First-principles data

loss of N(CH₃)₂ from surface-bound Al(CH₂CHCH₂)(N(CH₃)₂), giving Al(CH₂CHCH₂)* + N(CH₃)₂*, on Al/Co-terminated CoAl(110) by rev-vdW-DF2 -> TS Al···N distance (bond cleavage) 3.37 Å, ν‡ (magnitude of the imaginary frequency, fixed slab) 107 cm⁻¹, q_Bader(ads) at the TS -0.35 e, E_ZPE(TS) − E_ZPE(IS) -0.06 eV
the reaction AlH2(N(CH3)3)* → AlH2* + N(CH3)3* on Ru(0001) by rev-vdW-DF2 -> TS Al···N distance (bond cleavage) 3.21 Å, ν‡ (magnitude of the imaginary frequency, fixed slab) 93 cm⁻¹, q_Bader(ads) at the TS 0.78 e, E_ZPE(TS) − E_ZPE(IS) -0.08 eV
surface reaction Al(N(CH₃)₂)2(ads) → Al(N(CH₃)₂)(ads) + N(CH₃)₂(ads) on NiAl(110) with Al/Ni termination by rev-vdW-DF2 -> TS Al···N distance (bond cleavage) 2.89 Å, ν‡ (magnitude of the imaginary frequency, fixed slab) 121 cm⁻¹, q_Bader(ads) at the TS 0.15 e, E_ZPE(TS) − E_ZPE(IS) -0.05 eV
*Al(N(CH₃)₂)(acac) → *Al(acac) + *N(CH₃)₂ over RhAl(110) (Al/Rh termination, acac = acetylacetonate), acac: acetylacetonate by rev-vdW-DF2 -> TS Al···N distance (bond cleavage) 3.09 Å, ν‡ (magnitude of the imaginary frequency, fixed slab) 76 cm⁻¹, q_Bader(ads) at the TS 0.39 e, E_ZPE(TS) − E_ZPE(IS) -0.05 eV
Al(N(CH₃)₂)3Cl* → Al(N(CH₃)₂)2Cl* + N(CH₃)₂* on the Al-terminated Al₃Ta(110) surface by rev-vdW-DF2 (remark: the barrier may be too low, as DFT didn't follow the whole path) -> TS Al···N distance (bond cleavage) 2.94 Å, ν‡ (magnitude of the imaginary frequency, fixed slab) 34 cm⁻¹, q_Bader(ads) at the TS -1.64 e, E_ZPE(TS) − E_ZPE(IS) -0.06 eV
reaction Al(dmap)I2* → AlI2* + dmap* on Al-terminated θ-CuAl2(001), dmap: 1-dimethylamino-2-propoxide by rev-vdW-DF2 (remark: DFT didn't follow the whole path) -> TS Al···N distance (bond cleavage) 2.81 Å, ν‡ (magnitude of the imaginary frequency, fixed slab) 52 cm⁻¹, q_Bader(ads) at the TS -1.44 e, E_ZPE(TS) − E_ZPE(IS) -0.07 eV